Computed values

At the r2SCAN meta-GGA level, intermetallic TaNi<sub>4</sub>Pb in #129 shows a ΔH<sub>f</sub> of -0.19 eV per atom. According to r2SCANh, the lithium tantalum molybdenum selenide Li<sub>5</sub>TaMo<sub>5</sub>Se<sub>8</sub> in #1 has a ΔH<sub>f</sub> of -0.94 eV per atom.